Calculated properties

Task: estimate the MACE-MPA-0 (machine-learned potential) result for the Rh-Ag compound RhAg4 [I4/m].
Answer: arithmetic mean of the Voigt and Reuss shear moduli 36.63 GPa, Young's modulus E in the Hill approximation 98.16 GPa, elastic stiffness coefficient c11 141.7 GPa, elastic stiffness coefficient c12 75.74 GPa, elastic stiffness coefficient c13 87.65 GPa and elastic stiffness coefficient c33 133.2 GPa

Q: What does MACE-MPA-0+D3(BJ) (machine-learned potential) give for CdHg2Se3 [Cmc21]?
A: The arithmetic mean of the Voigt and Reuss shear moduli is 10.31 GPa, the Young's modulus E in the Hill approximation is 28.67 GPa, the frequency of the highest optical mode at Γ in the computed cell is 173.4 cm-1, the Voigt-Reuss-Hill Poisson ratio ν_VRH is 0.391, the polycrystalline longitudinal sound velocity is 2.858 km s⁻¹ and the shear sound speed (polycrystalline) is 1.209 km s⁻¹.

Task: estimate the SevenNet-0 (machine-learned potential) result for the Nb-Mn compound Nb8Mn [I4/mmm].
Answer: arithmetic mean of the Voigt and Reuss shear moduli 22.54 GPa, Young's modulus E in the Hill approximation 64.88 GPa, elastic stiffness coefficient c11 207.3 GPa, elastic stiffness coefficient c12 154.4 GPa, elastic stiffness coefficient c13 161.8 GPa and elastic stiffness coefficient c33 226.8 GPa

Q: What does vdW-DF2 give for LuSbO4 [I4_1/a] (remark: doubtful: the cell is unstable against strain in DFT)?
A: The arithmetic mean of the Voigt and Reuss shear moduli is 43.78 GPa, the Young's modulus E in the Hill approximation is 118.0 GPa, the elastic stiffness coefficient c11 is 248.9 GPa, the elastic stiffness coefficient c12 is 107.4 GPa, the elastic stiffness coefficient c13 is 69.39 GPa and the elastic stiffness coefficient c33 is 192.9 GPa.

Q: What does SevenNet-l3i5 (machine-learned potential) give for Cu2TlAlSe2S2 [P1]?
A: The arithmetic mean of the Voigt and Reuss shear moduli is 19.53 GPa, the Young's modulus E in the Hill approximation is 53.06 GPa, the frequency of the highest optical mode at Γ in the computed cell is 394.6 cm-1, the ΔE_mix vs. I-4 Cu2TlAlSe4 and I-4 Cu2TlAlS4 is -0.747 meV/atom, the Voigt-Reuss-Hill Poisson ratio ν_VRH is 0.359 and the polycrystalline longitudinal sound velocity is 4.057 km s⁻¹.

Task: estimate the PBEsol result for BaCdS2O8 [R-3].
Answer: arithmetic mean of the Voigt and Reuss shear moduli 27.21 GPa, Young's modulus E in the Hill approximation 70.14 GPa, elastic stiffness coefficient c11 100.5 GPa, elastic stiffness coefficient c12 40.35 GPa and elastic stiffness coefficient c13 40.93 GPa

Q: What does SG4 give for lithium copper sulfide (LiCuS) [P-6m2]?
A: The arithmetic mean of the Voigt and Reuss shear moduli is 12.21 GPa, the Young's modulus E in the Hill approximation is 34.32 GPa, the elastic stiffness coefficient c11 is 149.3 GPa, the elastic stiffness coefficient c12 is 124.2 GPa, the elastic stiffness coefficient c13 is 7.54 GPa and the elastic stiffness coefficient c33 is 69.71 GPa.

Q: What does PET-MAD-S 1.6+D3(BJ) (machine-learned potential) give for LaHF2 [R3m] (remark: doubtful: it relaxed to a cell whose proportions differ from the given one's by over 8%)?
A: The arithmetic mean of the Voigt and Reuss shear moduli is 27.65 GPa, the Young's modulus E in the Hill approximation is 71.64 GPa, the elastic stiffness coefficient c11 is 190.5 GPa, the elastic stiffness coefficient c12 is 72.56 GPa, the elastic stiffness coefficient c13 is 34.69 GPa and the elastic stiffness coefficient c33 is 38.61 GPa.

Q: What does PBEsol give for In2Ga3AlSb6 [P3m1]?
A: The arithmetic mean of the Voigt and Reuss shear moduli is 24.36 GPa, the Young's modulus E in the Hill approximation is 62.22 GPa, the elastic stiffness coefficient c11 is 81.51 GPa, the elastic stiffness coefficient c12 is 33.61 GPa, the elastic stiffness coefficient c13 is 22.84 GPa and the elastic stiffness coefficient c33 is 97.33 GPa.

Task: estimate the PET-OMat-S (machine-learned potential) result for the Hf-Zr-Ga compound HfZrGa [P6_3/mmc].
Answer: arithmetic mean of the Voigt and Reuss shear moduli 57.23 GPa, Young's modulus E in the Hill approximation 145.9 GPa, elastic stiffness coefficient c11 190.6 GPa, elastic stiffness coefficient c12 91.75 GPa, elastic stiffness coefficient c13 58.84 GPa and elastic stiffness coefficient c33 175.5 GPa

Task: estimate the PET-OMat-S+D3(BJ) (machine-learned potential) result for Sr3Mg3N2Sb2 [Fmmm].
Answer: arithmetic mean of the Voigt and Reuss shear moduli 45.08 GPa, Young's modulus E in the Hill approximation 108.9 GPa, frequency of the highest optical mode at Γ in the computed cell 415.6 cm-1, Voigt-Reuss-Hill Poisson ratio ν_VRH 0.208, polycrystalline longitudinal sound velocity 5.127 km s⁻¹ and shear sound speed (polycrystalline) 3.113 km s⁻¹

Task: estimate the PBEsol result for the Ta-W-Mo compound TaW3Mo4 [Pmmm].
Answer: arithmetic mean of the Voigt and Reuss shear moduli 134.3 GPa, Young's modulus E in the Hill approximation 348.8 GPa, Voigt-Reuss-Hill Poisson ratio ν_VRH 0.299, polycrystalline longitudinal sound velocity 5.629 km s⁻¹, shear sound speed (polycrystalline) 3.016 km s⁻¹ and θD from the mean sound velocity 400.5 K

Task: estimate the MACE-MPA-0 (machine-learned potential) result for cesium cadmium sulfide (Cs2CdS2) [Ibam].
Answer: arithmetic mean of the Voigt and Reuss shear moduli 6.89 GPa, Young's modulus E in the Hill approximation 18.56 GPa, Voigt-Reuss-Hill Poisson ratio ν_VRH 0.347, polycrystalline longitudinal sound velocity 2.685 km s⁻¹, shear sound speed (polycrystalline) 1.301 km s⁻¹ and θD from the mean sound velocity 131.7 K

Task: estimate the PET-OMAD-S (machine-learned potential) result for hafnium zirconium niobium nitride (Hf2Zr3NbN6) [P-6m2].
Answer: arithmetic mean of the Voigt and Reuss shear moduli 143.6 GPa, Young's modulus E in the Hill approximation 360.6 GPa, elastic stiffness coefficient c11 446.0 GPa, elastic stiffness coefficient c12 154.1 GPa, elastic stiffness coefficient c13 136.3 GPa and elastic stiffness coefficient c33 462.4 GPa

Q: What does PET-OMat-S (machine-learned potential) give for the Cu-Al-Ni compound Cu3AlNi2 [P3m1]?
A: The arithmetic mean of the Voigt and Reuss shear moduli is 56.80 GPa, the Young's modulus E in the Hill approximation is 150.8 GPa, the elastic stiffness coefficient c11 is 213.6 GPa, the elastic stiffness coefficient c12 is 114.0 GPa, the elastic stiffness coefficient c13 is 95.56 GPa and the elastic stiffness coefficient c33 is 273.0 GPa.

Task: estimate the PET-OMAD-S+D3(BJ) (machine-learned potential) result for Y2H2Te3Se [Pm] (remark: doubtful: it relaxed to a cell whose proportions differ from the given one's by over 8%).
Answer: arithmetic mean of the Voigt and Reuss shear moduli 15.54 GPa, Young's modulus E in the Hill approximation 39.58 GPa, frequency of the highest optical mode at Γ in the computed cell 2019 cm-1, ΔE_mix vs. P21/m YHSe2 and P21/m YHTe2 9.036 meV/atom and Voigt-Reuss-Hill Poisson ratio ν_VRH 0.273

Task: estimate the PBEsol result for CdTl4Sb4S [R3m].
Answer: arithmetic mean of the Voigt and Reuss shear moduli 14.17 GPa, Young's modulus E in the Hill approximation 37.81 GPa, elastic stiffness coefficient c11 60.07 GPa, elastic stiffness coefficient c12 29.72 GPa, elastic stiffness coefficient c13 24.84 GPa and elastic stiffness coefficient c33 63.66 GPa

Q: What does HISS give for the Mo-Pt-Al compound MoPtAl2 [P4/mmm] (remark: doubtful: differences from other cells or methods may come from unequal k-meshes, smearings or other settings)?
A: The arithmetic mean of the Voigt and Reuss shear moduli is 95.18 GPa, the Young's modulus E in the Hill approximation is 247.5 GPa, the elastic stiffness coefficient c11 is 326.8 GPa, the elastic stiffness coefficient c12 is 172.2 GPa, the elastic stiffness coefficient c13 is 137.6 GPa and the elastic stiffness coefficient c33 is 310.8 GPa.

Task: estimate the PET-OMat-S (machine-learned potential) result for ScAuO2 [R-3m].
Answer: arithmetic mean of the Voigt and Reuss shear moduli 35.95 GPa, Young's modulus E in the Hill approximation 98.54 GPa, elastic stiffness coefficient c11 181.3 GPa, elastic stiffness coefficient c12 58.38 GPa, elastic stiffness coefficient c13 101.2 GPa and elastic stiffness coefficient c33 330.6 GPa

Task: estimate the PET-OMat-S (machine-learned potential) result for cesium sodium antimonide (CsNa2Sb) [Fm-3m].
Answer: arithmetic mean of the Voigt and Reuss shear moduli 6.24 GPa, Young's modulus E in the Hill approximation 16.64 GPa, elastic stiffness coefficient c11 32.54 GPa, elastic stiffness coefficient c12 8.67 GPa, elastic stiffness coefficient c44 3.92 GPa and Voigt-Reuss-Hill Poisson ratio ν_VRH 0.333

Task: estimate the MACE-MPA-0 (machine-learned potential) result for lithium thallium indium iodide (Li2TlInI4) [P2/m].
Answer: arithmetic mean of the Voigt and Reuss shear moduli 5.42 GPa, Young's modulus E in the Hill approximation 14.65 GPa, Voigt-Reuss-Hill Poisson ratio ν_VRH 0.350, polycrystalline longitudinal sound velocity 2.191 km s⁻¹, shear sound speed (polycrystalline) 1.052 km s⁻¹ and θD from the mean sound velocity 107.1 K

Q: What does PET-OMat-S (machine-learned potential) give for the W-Pt-Ni compound WPt2Ni [Pmmm]?
A: The arithmetic mean of the Voigt and Reuss shear moduli is 107.9 GPa, the Young's modulus E in the Hill approximation is 282.9 GPa, the Voigt-Reuss-Hill Poisson ratio ν_VRH is 0.311, the polycrystalline longitudinal sound velocity is 4.651 km s⁻¹, the shear sound speed (polycrystalline) is 2.435 km s⁻¹ and the θD from the mean sound velocity is 333.1 K.

Task: estimate the LDA result for Ga3InAs2Sb2 [Pmm2].
Answer: arithmetic mean of the Voigt and Reuss shear moduli 31.31 GPa, Young's modulus E in the Hill approximation 79.86 GPa, Voigt-Reuss-Hill Poisson ratio ν_VRH 0.276, Vickers hardness HV from an empirical formula 4.727 GPa, polycrystalline longitudinal sound velocity 4.229 km s⁻¹ and shear sound speed (polycrystalline) 2.354 km s⁻¹

Task: estimate the Stillinger-Weber (force field) result for Cd2HgS2Te [Imm2].
Answer: arithmetic mean of the Voigt and Reuss shear moduli 27.39 GPa, Young's modulus E in the Hill approximation 70.42 GPa, Voigt-Reuss-Hill Poisson ratio ν_VRH 0.285, polycrystalline longitudinal sound velocity 3.835 km s⁻¹, shear sound speed (polycrystalline) 2.102 km s⁻¹ and θD from the mean sound velocity 231.0 K